{"formula": "cassiterite (tin dioxide)", "case": "pair made of Sb replacing Sn and Ga replacing Sn (Sb_Sn–Ga_Sn), charge +1, spin 1/2, about Cs symmetry, nucleus: Sb with 6 O at 1.97 to 2.01 Å, part of the defect, 4.88 Å from the atom with the most spin", "xc": "HSE06 hybrid DFT", "quadrupole coupling eQVzz/h of ¹²¹Sb [MHz]": 74.1, "field-gradient asymmetry η": 0.47, "net spin on the atom (in its Voronoi cell) [electrons]": 0.000}